Relaxed structures from a DFT study of these cases:
- N on O's site with added F near the interface of amorphous SiO2 on amorphous InGaZnO4
- N on O's site near the interface of amorphous SiO2 on amorphous InGaZnO4

They can include metastable forms and reference structures, such as a clean host or a free molecule. Learned potentials proposed many of the starting structures, and made any amorphous part.

A periodic cell (FGa20In20NO149Si35Zn20, charge -2), relaxed in r2SCAN:
246
Lattice="11 0 0 0 11 0 0 0 26.3236" pbc="T T T"
Si 9.308 10.048 0.1
O 7.619 9.961 0.15
O 9.764 0.531 0.365
O 6.734 1.886 0.386
O 4.641 3.745 0.536
O 1.526 7.488 0.495
Zn 8.855 2.125 0.615
Zn 0.453 5.776 0.585
Ga 6.282 0.154 0.709
O 2.163 2.519 0.687
O 2.135 10.478 0.76
In 5.399 5.783 0.945
O 9.551 6.026 0.972
O 6.662 7.436 1.134
O 9.975 9.021 1.183
In 8.639 7.535 1.947
Ga 0.887 8.675 1.936
Zn 2.962 3.882 1.989
O 8.997 3.256 2.146
In 1.885 1.005 2.171
O 1.037 4.727 2.177
O 6.048 10.764 2.454
O 4.269 5.389 2.659
Zn 4.607 9.364 2.717
Ga 10.648 3.615 2.841
O 2.667 8.441 2.813
O 5.964 2.856 3.105
O 10.898 7.441 3.083
O 0.715 10.235 3.082
O 0.362 1.982 3.217
O 3.502 10.903 3.28
O 3.084 2.496 3.386
Zn 7.83 2.525 3.481
Zn 3.625 6.986 3.748
O 8.149 8.567 3.667
Ga 5.542 4.513 3.782
O 6.998 5.647 3.853
Zn 7.387 10.299 3.872
In 5.012 1.204 3.951
Zn 0.758 5.883 3.95
Ga 2.214 9.861 4.143
O 8.539 0.842 4.202
O 5.11 8.193 4.22
O 10.308 4.529 4.46
In 10.624 0.612 4.629
In 9.936 8.179 4.809
O 2.391 6.134 4.911
Zn 6.8 7.409 4.872
Ga 2.539 2.2 5.162
O 6.104 10.871 5.222
O 1.74 0.534 5.306
O 4.748 4.622 5.434
In 8.377 4.97 5.369
O 7.293 3.18 5.478
O 2.632 8.983 5.668
O 10.652 9.827 5.725
O 4.27 1.93 5.815
O 8.552 6.975 5.818
Zn 4.989 9.305 5.951
O 1.788 3.615 6.059
O 0.173 6.973 6.093
In 7.939 1.29 6.339
O 10.116 1.864 6.28
Zn 10.857 3.665 6.338
Ga 3.107 4.947 6.286
Ga 1.883 7.513 6.516
Ga 5.599 3.537 6.712
O 6.204 7.945 6.884
In 1.976 10.452 7.23
O 9.437 4.789 7.26
O 8.22 10.46 7.266
O 3.025 6.384 7.404
O 6.141 1.865 7.496
Ga 10.034 6.609 7.544
O 4.204 10.174 7.5
Ga 4.472 0.997 7.572
O 6.586 4.928 7.608
Zn 10.062 9.8 7.601
O 3.924 3.832 7.847
Ga 7.512 8.846 7.804
O 2.664 1.315 7.906
O 9.202 8.117 8.239
O 1.542 8.584 8.157
Zn 10.353 1.658 8.334
O 8.477 2.26 8.39
Zn 5.663 6.652 8.389
O 0.293 10.983 8.448
Ga 2.407 2.944 8.619
Ga 7.945 4.061 8.579
O 0.563 3.247 8.735
O 0.359 6.141 8.797
Ga 6.725 1.549 9.341
In 2.35 6.927 9.414
O 4.383 7.738 9.416
O 4.962 0.826 9.481
O 6.863 9.233 9.487
Ga 10.805 4.66 9.699
Zn 4.77 4.143 9.827
In 4.765 9.698 9.759
O 6.571 3.355 9.894
O 8.957 4.857 9.923
Zn 0.945 9.656 10.006
O 3.117 2.857 10.34
O 6.386 6.27 10.388
N 3.517 5.501 10.506
O 7.683 0.812 10.711
O 2.785 10.139 10.707
In 8.348 9.798 10.787
O 10.333 10.369 10.883
O 1.365 7.986 11.104
Ga 7.967 5.868 11.193
In 3.356 1.038 11.268
Ga 4.777 6.646 11.288
O 0.525 4.932 11.371
O 9.825 2.481 11.489
Zn 2.435 4.312 11.537
O 9.039 7.277 11.649
F 5.158 10.633 11.73
In 7.764 2.665 11.782
Ga 10.671 0.884 11.909
O 1.369 1.516 12.133
O 4.697 8.267 12.16
O 5.781 2.427 12.444
In 0.134 6.883 12.372
O 7.621 4.644 12.539
Zn 10.596 3.825 12.678
In 2.708 8.832 12.702
O 7.557 9.591 12.687
O 4.578 5.628 13.153
O 3.691 1.165 13.358
O 2.172 6.814 13.442
Zn 8.477 8.002 13.415
Ga 5.734 9.346 13.375
O 9.976 0.036 13.478
O 2.421 4.147 13.496
Si 5.24 1.557 13.738
O 10.197 5.494 13.687
O 10.36 8.362 13.744
Zn 7.994 0.222 13.759
O 1.398 10.026 13.798
In 6.038 4.276 13.919
Si 3.123 5.581 13.929
O 6.08 0.187 14.036
O 8.283 2.139 14.016
In 1.942 2.108 14.104
O 10.893 2.723 14.242
Si 10.863 9.832 14.189
O 6.756 7.896 14.375
O 4.122 9.308 14.49
O 5.267 2.637 14.914
Si 9.483 2.576 15.028
Si 9.748 5.48 15.236
O 6.357 5.44 15.528
O 3.388 5.612 15.533
O 8.689 6.679 15.541
O 9.088 4.045 15.612
Si 7.043 6.856 15.604
O 10.412 10.016 15.762
O 2.109 2.1 16.102
O 0.076 5.678 16.139
Si 4.053 9.707 16.062
O 9.719 1.546 16.26
O 5.374 10.536 16.466
O 2.76 10.573 16.499
O 7.931 10.733 16.551
Si 9.533 10.999 16.687
O 6.618 7.54 17.015
O 4.106 8.415 17.035
O 4.42 3.752 17.142
Si 3.607 5.121 17.051
Si 2.508 1.027 17.199
Si 6.554 0.177 17.309
O 6.362 1.782 17.427
Si 0.603 5.53 17.637
O 2.115 4.966 17.705
Si 5.218 7.55 17.826
Si 5.013 2.523 17.965
O 4.481 6.128 17.987
O 3.838 1.416 18.065
O 9.974 10.761 18.221
O 1.337 0.908 18.317
O 0.58 7.027 18.28
O 10.595 4.585 18.503
O 6.544 10.6 18.832
Si 10.953 0.715 19.086
O 10.113 2.085 19.293
O 5.675 8.138 19.286
O 5.418 3.078 19.449
O 2.617 8.172 19.596
Si 1.187 7.416 19.707
Si 10.355 3.601 19.755
Si 5.878 9.628 19.919
O 3.141 3.979 20.423
O 4.363 10.015 20.383
O 0.256 0.055 20.526
O 0.189 8.41 20.506
O 1.418 6.063 20.551
O 0.663 3.561 20.692
Si 4.723 3.837 20.671
O 9.113 4.115 20.688
O 5.259 5.358 20.87
Si 3.35 8.861 20.873
Si 1.812 4.597 21.073
O 6.74 9.711 21.279
Si 0.618 9.73 21.357
O 4.059 7.672 21.739
O 2.192 9.599 21.731
O 4.964 3 22.035
Si 5.022 6.415 22.067
Si 8.823 3.947 22.27
O 6.495 6.958 22.398
O 7.547 2.998 22.513
O 1.956 4.746 22.668
O 8.915 8.006 22.834
O 10.842 9.785 22.752
Si 6.761 10.329 22.791
O 6.085 0.801 22.858
Si 6.115 2.402 22.99
O 10.158 3.405 22.995
O 8.527 5.383 23.016
O 8.342 10.572 23.114
Si 7.855 6.863 23.221
O 4.397 5.584 23.339
Si 9.441 9.436 23.425
O 6.091 9.331 23.844
Si 2.941 5.076 23.889
O 5.791 2.864 24.507
Si 10.576 3.425 24.569
O 2.371 6.357 24.714
O 0.759 2.348 24.779
O 2.985 3.703 24.756
O 7.574 6.905 24.822
O 9.692 9.353 25.005
O 3.019 0.938 25.066
O 2.841 9.085 25.054
O 10.91 4.92 25.152
O 9.15 3.147 25.327
Si 2.266 2.373 25.402
In 8.704 5.245 25.637
Si 2.747 7.585 25.711
In 6.182 8.438 25.657
Si 3.173 10.492 25.854
Si 5.952 3.202 26.084
O 4.295 7.281 26.205
O 6.876 4.544 26.297
O 4.777 10.309 26.304

A periodic cell (FGa20In20NO149Si35Zn20, charge -2), relaxed in r2SCAN:
246
Lattice="11 0 0 0 11 0 0 0 26.3236" pbc="T T T"
O 4.769 10.316 0.001
Si 9.299 10.056 0.118
O 7.612 9.967 0.196
O 9.761 0.54 0.361
O 6.728 1.889 0.369
O 4.641 3.744 0.525
O 1.53 7.504 0.516
Zn 8.85 2.134 0.608
Zn 0.451 5.795 0.595
Ga 6.269 0.166 0.725
O 2.163 2.527 0.708
O 2.132 10.484 0.782
In 5.396 5.781 0.928
O 9.548 6.035 0.986
O 6.66 7.432 1.137
O 9.977 9.04 1.204
In 8.631 7.548 1.946
Ga 0.893 8.7 1.947
Zn 2.957 3.902 1.999
O 9.008 3.257 2.148
In 1.886 1.017 2.19
O 1.034 4.737 2.182
O 6.028 10.786 2.474
O 4.276 5.402 2.654
Zn 4.587 9.388 2.735
O 2.674 8.466 2.832
Ga 10.653 3.622 2.852
O 5.967 2.863 3.111
O 10.909 7.455 3.086
O 0.718 10.258 3.099
O 0.381 2.001 3.256
O 3.49 10.933 3.322
O 3.085 2.531 3.414
Zn 7.832 2.533 3.478
O 8.139 8.581 3.664
Ga 5.553 4.528 3.772
O 7.012 5.654 3.85
Zn 3.628 7 3.751
Zn 7.389 10.317 3.869
In 5.014 1.225 3.982
Zn 0.75 5.895 3.954
O 8.539 0.859 4.199
O 5.112 8.211 4.238
Ga 2.201 9.88 4.175
O 10.325 4.523 4.482
In 10.617 0.634 4.655
In 9.926 8.181 4.801
O 2.397 6.111 4.893
Zn 6.806 7.419 4.876
Ga 2.533 2.214 5.172
O 6.132 10.905 5.245
O 1.728 0.556 5.361
O 4.768 4.636 5.427
In 8.389 4.973 5.37
O 7.284 3.194 5.497
O 2.624 8.99 5.686
O 10.633 9.832 5.706
O 4.251 1.928 5.847
O 8.549 6.98 5.811
Zn 5.011 9.316 5.962
O 0.166 6.968 6.08
O 1.819 3.593 6.187
In 7.913 1.295 6.343
O 10.081 1.882 6.3
Ga 3.133 4.985 6.273
Zn 10.851 3.672 6.392
Ga 1.855 7.534 6.534
Ga 5.616 3.571 6.726
O 6.23 7.972 6.901
O 9.421 4.807 7.272
In 2.013 10.469 7.276
O 8.228 10.492 7.3
O 3.002 6.403 7.404
O 6.136 1.902 7.53
O 4.222 10.191 7.496
Ga 4.496 1.007 7.6
O 6.597 4.953 7.64
Ga 10.038 6.617 7.551
Zn 10.072 9.811 7.577
O 3.96 3.89 7.833
Ga 7.524 8.876 7.834
O 2.708 1.313 8.048
O 1.509 8.591 8.146
O 9.214 8.134 8.237
O 0.29 0.005 8.423
Zn 10.322 1.659 8.366
O 8.456 2.267 8.445
Zn 5.716 6.66 8.41
Ga 2.367 3.042 8.464
Ga 7.944 4.08 8.621
O 0.517 3.279 8.683
O 0.378 6.157 8.792
Ga 6.746 1.579 9.382
In 2.377 6.961 9.43
O 4.418 7.748 9.379
O 5.016 0.788 9.527
O 6.895 9.283 9.523
Ga 10.817 4.685 9.709
Zn 4.755 4.194 9.829
In 4.789 9.693 9.777
O 6.551 3.38 9.939
O 8.973 4.889 9.934
Zn 0.88 9.623 9.965
O 3.017 2.991 10.236
O 6.442 6.345 10.419
O 2.757 10.131 10.466
N 3.567 5.577 10.556
O 7.61 0.827 10.816
In 8.392 9.835 10.823
In 3.112 1.095 10.943
O 10.36 10.456 10.88
O 1.405 8.043 11.105
Ga 8.016 5.901 11.225
Ga 4.838 6.729 11.315
O 0.555 4.974 11.368
O 9.865 2.506 11.457
Zn 2.463 4.381 11.561
O 9.111 7.298 11.666
In 7.763 2.672 11.848
Ga 10.721 0.94 11.972
O 4.823 8.497 12.034
O 1.453 1.535 12.231
O 4.334 0.208 12.323
In 0.232 6.929 12.411
O 7.644 4.657 12.544
O 5.723 2.483 12.623
Zn 10.599 3.868 12.658
In 2.811 9.042 12.66
O 7.6 9.581 12.7
O 4.657 5.737 13.165
Si 5.045 1.202 13.435
O 2.272 6.949 13.407
Zn 8.558 8.015 13.432
O 10.024 0.034 13.489
O 2.463 4.265 13.513
Ga 5.806 9.277 13.52
O 10.234 5.535 13.683
Zn 8.023 0.222 13.791
O 10.431 8.38 13.781
O 1.453 10.077 13.82
O 8.416 2.111 13.898
In 6.053 4.253 13.93
Si 3.181 5.699 13.919
O 6.124 0.115 14.039
O 10.935 2.779 14.225
Si 10.924 9.857 14.219
In 1.973 2.216 14.261
O 3.903 1.687 14.432
O 6.827 7.903 14.404
O 4.153 9.223 14.554
Si 9.514 2.586 14.994
F 6.205 2.699 15.172
Si 9.777 5.479 15.231
O 6.325 5.48 15.515
O 3.417 5.705 15.528
O 9.09 4.05 15.563
O 8.716 6.669 15.565
Si 7.074 6.85 15.638
O 10.45 10.04 15.782
O 0.108 5.651 16.134
Si 4.053 9.678 16.117
O 9.699 1.559 16.228
O 1.751 2.003 16.285
O 2.755 10.534 16.542
O 5.385 10.503 16.486
O 7.938 10.735 16.53
Si 9.538 0.018 16.683
O 4.407 3.7 16.964
Si 3.651 5.117 17.009
O 6.653 7.544 17.044
O 4.129 8.391 17.107
Si 6.565 0.144 17.325
Si 2.426 0.965 17.27
O 6.341 1.729 17.527
Si 0.646 5.516 17.63
O 2.165 4.968 17.685
Si 4.978 2.525 17.908
Si 5.254 7.511 17.86
O 3.787 1.445 18.039
O 4.557 6.059 17.98
O 9.949 10.775 18.221
O 0.607 7.014 18.271
O 1.399 0.7 18.516
O 10.641 4.579 18.505
O 6.601 10.508 18.826
Si 10.931 0.671 19.142
O 10.152 2.086 19.262
O 5.699 8.071 19.336
O 5.346 3.189 19.358
O 2.627 8.141 19.607
Si 10.377 3.592 19.748
Si 1.186 7.408 19.708
Si 5.906 9.579 19.928
O 4.387 9.995 20.357
O 3.123 4.007 20.471
O 0.189 8.413 20.495
O 0.076 0.041 20.624
Si 4.712 3.878 20.645
O 1.377 6.061 20.572
O 0.661 3.546 20.717
O 9.126 4.105 20.675
O 5.242 5.397 20.872
Si 3.344 8.876 20.863
Si 1.784 4.604 21.106
O 6.747 9.689 21.299
Si 0.589 9.721 21.378
O 2.183 9.658 21.678
O 4.031 7.702 21.776
O 5.011 3.003 21.976
Si 4.993 6.437 22.079
Si 8.835 3.951 22.258
O 6.463 6.973 22.434
O 7.576 2.986 22.511
O 1.907 4.76 22.703
O 6.106 0.805 22.848
O 8.897 8 22.84
O 10.884 9.693 22.815
Si 6.788 10.335 22.795
Si 6.133 2.407 22.965
O 10.169 3.43 23.001
O 8.51 5.386 22.995
O 8.377 10.573 23.1
Si 7.838 6.857 23.225
O 4.366 5.584 23.337
Si 9.445 9.414 23.442
Si 2.916 5.084 23.905
O 6.123 9.362 23.874
O 5.788 2.876 24.48
Si 10.575 3.44 24.574
O 2.36 6.364 24.74
O 0.751 2.357 24.801
O 2.974 3.71 24.77
O 7.572 6.897 24.831
O 9.652 9.334 25.03
O 3.01 0.946 25.087
O 2.834 9.097 25.068
O 10.905 4.932 25.168
O 9.146 3.158 25.326
Si 2.259 2.382 25.42
In 8.705 5.253 25.648
Si 2.745 7.597 25.725
In 6.191 8.445 25.669
Si 3.167 10.5 25.871
Si 5.948 3.205 26.06
O 4.296 7.293 26.209
O 6.874 4.542 26.288

A periodic cell (FGa20In20NO149Si35Zn20, charge -2), relaxed in r2SCAN:
246
Lattice="11 0 0 0 11 0 0 0 26.3236" pbc="T T T"
O 6.852 4.57 0.021
O 4.758 10.341 0.006
Si 9.292 10.081 0.105
O 7.603 9.991 0.153
O 9.742 0.564 0.382
O 6.707 1.916 0.41
O 1.512 7.52 0.529
O 4.609 3.781 0.559
Zn 0.442 5.812 0.618
Ga 6.266 0.179 0.734
Zn 8.832 2.155 0.654
O 2.135 2.557 0.727
O 2.112 10.509 0.79
In 5.382 5.822 0.967
O 9.546 6.066 1.039
O 6.687 7.449 1.155
O 9.956 9.055 1.194
Zn 2.949 3.929 2.014
In 8.649 7.578 2.037
Ga 0.845 8.736 1.974
In 1.861 1.043 2.202
O 8.994 3.285 2.181
O 1.017 4.782 2.227
O 6.047 10.807 2.483
O 4.264 5.44 2.685
Zn 4.596 9.429 2.777
Ga 10.619 3.682 2.907
O 2.573 8.487 2.873
O 5.958 2.932 3.127
O 0.688 10.329 3.099
O 10.817 7.526 3.155
O 0.397 2.078 3.308
O 3.464 10.943 3.311
O 3.112 2.543 3.411
Zn 7.819 2.582 3.528
Ga 5.539 4.583 3.821
Zn 3.553 7.021 3.753
O 8.117 8.585 3.776
In 4.993 1.264 3.949
O 7.008 5.703 3.988
Zn 0.684 5.955 3.976
Zn 7.36 10.342 3.978
O 8.524 0.887 4.22
O 5.055 8.196 4.203
Ga 2.165 9.906 4.197
O 10.242 4.609 4.521
In 10.607 0.672 4.65
O 2.316 6.185 4.93
Zn 6.753 7.463 4.937
In 9.897 8.234 4.941
Ga 2.555 2.262 5.17
O 5.972 10.887 5.215
O 1.772 0.605 5.36
O 4.707 4.665 5.447
O 7.254 3.178 5.504
In 8.291 5.03 5.571
O 2.635 9.017 5.723
O 10.819 9.87 5.711
O 4.288 1.995 5.881
Zn 4.919 9.311 5.949
O 1.798 3.625 6.135
O 8.543 7.068 6.053
O 10.11 1.916 6.313
Zn 10.848 3.737 6.349
Ga 3.073 5.019 6.275
O 0.08 7.05 6.261
In 7.948 1.371 6.398
Ga 1.785 7.593 6.595
Ga 5.527 3.5 6.717
O 8.262 10.391 6.837
O 6.193 8.011 6.85
In 2.004 10.531 7.255
O 9.443 4.753 7.359
O 2.821 6.364 7.452
Zn 10.087 10.08 7.529
Ga 4.523 0.991 7.629
O 6.143 1.834 7.628
O 6.592 4.838 7.552
O 4.221 10.193 7.555
Ga 9.831 6.754 7.734
Ga 7.569 8.91 7.691
O 3.938 3.921 7.862
O 2.767 1.324 8.094
O 1.628 8.675 8.254
Zn 10.381 1.776 8.391
O 9.334 8.528 8.403
O 0.36 0.132 8.455
O 8.468 2.189 8.475
Ga 2.419 3.042 8.55
Zn 5.927 6.631 8.453
Ga 7.962 4.058 8.608
O 0.594 3.348 8.71
F 8.059 6.537 8.699
O 0.192 6.305 8.971
O 4.484 7.657 9.317
O 6.927 9.442 9.35
Ga 6.77 1.498 9.521
In 2.402 6.934 9.451
O 5.031 0.723 9.712
Ga 10.796 4.702 9.718
In 4.806 9.602 9.669
Zn 4.79 4.206 9.844
O 6.569 3.368 9.9
Zn 1 9.598 9.969
O 8.969 4.593 10.121
O 3.116 2.954 10.292
N 3.551 5.556 10.587
O 6.386 6.295 10.571
In 8.593 9.198 10.582
O 2.91 10.092 10.733
O 10.373 10.255 10.789
O 7.723 0.821 10.964
In 3.237 1.079 11.051
Ga 8.011 5.838 11.194
O 1.456 7.996 11.152
O 9.923 2.444 11.403
O 0.6 4.915 11.369
Ga 4.799 6.664 11.414
Zn 2.49 4.325 11.568
O 9.149 7.244 11.556
In 7.879 2.827 11.736
Ga 10.65 0.8 11.781
O 1.356 1.449 12.031
O 4.762 8.453 12.054
O 5.819 2.527 12.394
In 0.252 6.828 12.379
O 7.555 9.333 12.451
Zn 10.714 3.742 12.631
O 7.667 4.716 12.635
In 2.738 8.893 12.727
Zn 7.943 0.223 12.969
O 3.722 1.103 13.125
O 4.63 5.69 13.218
O 9.952 10.967 13.337
Zn 8.558 7.954 13.423
Ga 5.836 9.18 13.442
O 2.496 4.119 13.518
O 2.226 6.822 13.467
O 6.056 0.08 13.588
Si 5.253 1.511 13.561
O 10.278 5.434 13.647
O 10.427 8.323 13.688
O 1.401 10.08 13.81
O 8.288 2.038 13.854
In 6.045 4.191 13.934
In 1.966 1.978 14.005
Si 3.154 5.576 13.959
Si 10.845 9.83 14.122
O 10.918 2.611 14.179
O 6.832 7.852 14.424
O 4.163 9.205 14.504
O 5.274 2.462 14.848
Si 9.461 2.456 14.896
Si 9.781 5.361 15.179
O 9.069 3.939 15.472
O 6.363 5.374 15.534
O 8.735 6.575 15.495
O 3.398 5.622 15.563
Si 7.099 6.761 15.63
O 10.352 9.971 15.677
O 2.187 2.016 15.989
O 0.083 5.52 16.128
Si 4.113 9.69 16.058
O 9.666 1.482 16.174
O 5.401 10.637 16.282
O 2.788 10.498 16.507
O 7.91 10.658 16.623
Si 9.5 10.946 16.633
Si 2.535 0.985 17.141
O 4.447 3.735 17.11
Si 3.623 5.103 17.069
O 6.712 7.425 17.062
O 4.278 8.464 17.096
Si 6.528 0.175 17.28
O 6.381 1.783 17.448
Si 0.601 5.439 17.635
O 2.134 4.927 17.724
Si 5.311 7.499 17.87
O 3.849 1.39 18.024
Si 5.015 2.507 17.959
O 4.498 6.114 17.998
O 10.025 10.716 18.146
O 1.342 0.939 18.237
O 0.527 6.948 18.25
O 10.616 4.492 18.517
O 6.386 10.557 18.779
Si 10.979 0.674 19.023
O 10.114 2.017 19.296
O 5.745 8.068 19.342
O 5.367 3.058 19.456
O 2.551 8.078 19.58
Si 1.103 7.353 19.688
Si 10.362 3.524 19.78
Si 5.825 9.593 19.925
O 4.289 9.918 20.356
O 0.322 10.998 20.446
O 3.128 4.029 20.46
O 0.113 8.369 20.47
O 1.293 6.01 20.558
O 0.665 3.486 20.731
Si 4.705 3.822 20.693
O 9.112 4.047 20.695
O 5.307 5.315 20.902
Si 3.287 8.764 20.857
Si 1.768 4.578 21.107
Si 0.579 9.68 21.32
O 6.676 9.772 21.282
O 4.011 7.588 21.717
O 2.136 9.485 21.733
O 4.929 2.972 22.051
Si 5.016 6.379 22.083
Si 8.798 3.942 22.279
O 6.459 6.982 22.431
O 7.516 3.001 22.534
O 1.916 4.769 22.698
O 10.784 9.807 22.698
Si 6.717 10.343 22.813
O 6.044 0.812 22.931
O 8.883 8.022 22.851
Si 6.085 2.414 23.027
O 10.127 3.423 23.034
O 8.501 5.4 22.965
O 8.301 10.586 23.12
Si 7.835 6.864 23.227
O 4.38 5.558 23.355
Si 9.408 9.457 23.423
Si 2.914 5.092 23.915
O 6.064 9.327 23.859
O 5.765 2.911 24.534
Si 10.541 3.461 24.607
O 2.37 6.383 24.741
O 0.72 2.381 24.828
O 2.949 3.724 24.787
O 7.567 6.898 24.833
O 9.688 9.401 25.003
O 2.987 0.969 25.102
O 2.82 9.115 25.084
O 10.879 4.959 25.187
Si 2.23 2.401 25.441
O 9.116 3.191 25.37
In 8.685 5.284 25.716
Si 2.731 7.616 25.743
In 6.186 8.456 25.683
Si 3.152 10.521 25.887
Si 5.925 3.233 26.115
O 4.284 7.321 26.238

A periodic cell (FGa20In20NO149Si35Zn20, charge +3, net moment 1 μB), relaxed in r2SCAN:
246
Lattice="11 0 0 0 11 0 0 0 26.3236" pbc="T T T"
O 4.705 10.3 0.032
O 7.668 10.14 0.243
Si 9.34 10.187 0.153
O 6.692 1.926 0.506
Zn 0.369 5.831 0.535
O 1.561 7.465 0.49
O 4.571 3.711 0.638
O 9.921 0.629 0.665
Zn 8.745 2.181 0.66
O 1.937 10.366 0.725
Ga 6.19 0.192 0.766
O 2.044 2.457 0.817
In 5.294 5.811 0.894
O 9.446 6.1 0.94
O 9.994 9.07 1.138
O 6.362 7.726 1.241
In 0.877 0.877 1.674
In 8.504 7.648 1.776
Ga 0.958 8.73 1.831
Zn 2.825 3.822 2.102
O 0.925 4.752 2.102
O 8.949 3.334 2.18
Zn 5.104 8.915 2.453
O 5.914 10.734 2.518
O 4.238 5.529 2.656
O 2.947 8.726 2.673
Ga 10.604 3.657 2.872
O 0.015 7.545 3.013
O 0.678 10.229 3.139
O 5.762 2.857 3.204
O 0.353 2.031 3.305
Zn 7.667 2.627 3.403
O 3.101 0.709 3.63
Zn 3.616 7.138 3.643
O 8.103 8.549 3.569
Ga 5.416 4.574 3.794
O 6.95 5.637 3.808
Zn 0.726 5.922 3.754
Zn 7.478 10.32 3.767
Ga 2.381 10.029 3.921
O 8.451 0.963 4.056
In 5.08 1.105 4.079
O 2.813 3.618 4.058
O 5.141 8.216 4.305
O 10.391 4.538 4.52
In 9.958 8.291 4.659
In 10.509 0.745 4.763
O 2.281 6.383 4.792
Zn 6.83 7.414 4.856
Ga 2.508 2.082 5.003
In 8.398 4.962 5.188
O 6.227 10.811 5.287
O 7.225 3.182 5.517
O 4.805 4.774 5.537
O 2.571 9.236 5.583
O 1.386 0.844 5.747
Ga 2.953 4.886 5.67
O 8.595 6.994 5.748
O 9.755 10.045 5.681
O 4.18 1.89 5.954
Zn 4.926 9.349 5.972
O 0.174 7.355 6.114
In 7.744 1.131 6.179
Ga 1.977 7.629 6.402
O 9.74 1.876 6.473
Zn 10.788 3.588 6.465
O 1.798 3.656 6.481
Ga 5.66 3.516 6.676
O 6.059 7.982 6.968
O 9.333 4.831 7.119
O 3.141 6.332 7.203
In 1.972 10.595 7.33
Ga 9.9 6.735 7.359
O 6.153 1.851 7.588
Zn 9.869 9.894 7.597
O 4.13 10.256 7.576
O 6.49 4.907 7.685
Ga 4.451 1.1 7.762
Zn 5.109 6.394 7.784
F 4.099 3.729 7.899
O 7.816 10.677 7.856
Ga 7.338 8.773 8.012
O 9.086 8.212 8.232
O 1.79 8.62 8.168
Ga 2.156 3.308 8.309
Ga 8.033 4.201 8.377
O 0.197 10.956 8.439
Zn 10.134 1.62 8.493
O 2.779 1.544 8.612
O 0.227 3.209 8.613
O 0.204 6.273 8.629
O 8.265 2.434 9.018
Ga 6.993 0.868 9.134
In 2.21 6.75 9.227
O 5.151 0.538 9.63
O 2.15 4.643 9.61
Ga 10.865 4.757 9.589
O 4.316 7.205 9.643
O 8.954 5.063 9.71
In 4.666 9.412 9.712
O 6.761 8.882 9.758
Zn 0.997 9.461 9.941
O 5.913 3.428 10.058
N 4.901 3.996 10.453
O 2.853 10.097 10.701
O 7.726 0.465 10.8
In 3.308 1.118 10.784
O 3.971 3.221 10.885
In 8.5 9.419 10.92
O 10.486 10.185 10.921
O 1.564 7.825 11.044
Ga 8.329 5.846 11.233
In 7.865 2.522 11.299
O 9.899 2.313 11.404
O 0.248 4.975 11.395
O 6.561 6.085 11.443
Ga 4.963 6.842 11.368
Zn 2.01 3.986 11.456
O 9.207 7.38 11.681
Ga 10.823 0.809 11.764
O 1.48 1.795 11.784
O 4.816 8.618 11.98
O 8.247 4.336 12.331
In 0.275 6.887 12.425
O 6.151 2.689 12.607
Zn 10.208 3.849 12.647
In 2.758 8.943 12.698
O 4.401 5.75 12.813
O 3.786 1.274 12.88
Zn 6.218 4.71 12.889
O 7.729 9.423 12.89
O 10.056 0.132 13.397
O 2.384 4.2 13.374
Ga 5.875 9.258 13.441
O 6.102 0.186 13.456
Si 5.271 1.586 13.459
O 2.189 6.931 13.524
Zn 8.071 0.252 13.558
Zn 8.662 7.893 13.637
O 10.544 8.434 13.745
O 1.463 10.278 13.677
Si 3.103 5.608 13.825
O 10.257 5.562 13.765
In 2.04 2.092 13.907
O 10.92 2.727 14.143
Si 10.946 9.948 14.142
O 6.607 7.693 14.334
O 4.208 9.374 14.423
O 8.277 1.973 14.529
O 5.091 2.254 14.903
O 6.523 5.086 14.869
Si 9.707 2.503 15.161
Si 9.79 5.467 15.281
O 3.555 5.543 15.398
Si 6.949 6.564 15.422
In 6.791 3.152 15.511
O 8.61 6.598 15.455
O 9.127 3.991 15.677
O 10.489 10.085 15.708
O 2.197 2.069 15.9
Si 4.203 9.787 16.003
O 0.039 5.682 16.234
O 5.568 10.652 16.245
O 10.056 1.577 16.424
O 2.9 10.598 16.478
O 8.08 10.878 16.63
Si 9.706 0.019 16.757
O 6.463 6.87 16.914
O 4.355 8.491 16.934
Si 3.602 5.095 16.959
Si 2.55 1.073 17.089
O 4.697 3.864 17.072
Si 6.642 0.228 17.276
O 6.437 1.916 17.358
O 2.122 4.734 17.513
Si 0.652 5.416 17.691
Si 5.215 7.442 17.79
O 3.873 1.512 17.966
Si 5.027 2.597 18.027
O 4.215 6.19 17.988
O 1.379 1.023 18.2
O 0.747 6.896 18.328
O 10.144 10.682 18.259
O 10.646 4.485 18.554
O 6.449 10.694 18.773
Si 0.082 0.716 19.099
O 5.853 8.129 19.123
O 10.136 2.014 19.36
O 5.436 3.087 19.498
O 2.7 8.051 19.666
Si 10.375 3.531 19.84
Si 1.248 7.344 19.781
Si 5.908 9.602 19.849
O 4.392 9.918 20.317
O 3.157 4.013 20.375
O 0.514 0.056 20.492
O 0.257 8.408 20.492
Si 4.715 3.853 20.73
O 9.135 4.101 20.75
O 1.377 6.011 20.679
O 0.695 3.474 20.752
O 5.3 5.35 20.933
Si 3.407 8.793 20.923
Si 1.825 4.534 21.119
O 6.78 9.719 21.195
Si 0.715 9.716 21.354
O 4.15 7.656 21.811
O 2.267 9.528 21.791
O 4.9 3.013 22.091
Si 5.077 6.386 22.157
Si 8.812 3.991 22.336
O 6.545 6.945 22.484
O 7.475 3.133 22.596
O 2.029 4.583 22.707
O 10.881 9.83 22.709
Si 6.801 10.385 22.695
O 6.105 0.845 22.764
Si 6.079 2.426 23.027
O 10.126 3.379 23.047
O 8.95 8.08 23.007
O 8.377 10.656 22.99
O 8.585 5.436 23.142
Si 7.89 6.924 23.333
O 4.42 5.555 23.419
Si 9.481 9.571 23.415
O 6.143 9.417 23.79
Si 2.942 5.051 23.928
O 5.725 2.775 24.579
Si 10.537 3.4 24.614
O 2.287 6.372 24.627
O 0.719 2.334 24.888
O 2.938 3.748 24.914
O 7.537 6.976 24.936
O 2.815 9.098 25.032
O 9.752 9.735 24.995
O 2.964 0.956 25.193
O 10.836 4.902 25.188
O 9.101 3.097 25.362
Si 2.227 2.403 25.509
In 8.642 5.209 25.622
Si 2.708 7.574 25.625
In 6.056 8.508 25.565
Si 3.092 10.475 25.887
Si 5.865 3.201 26.136
O 4.27 7.25 26.056
O 6.776 4.574 26.294
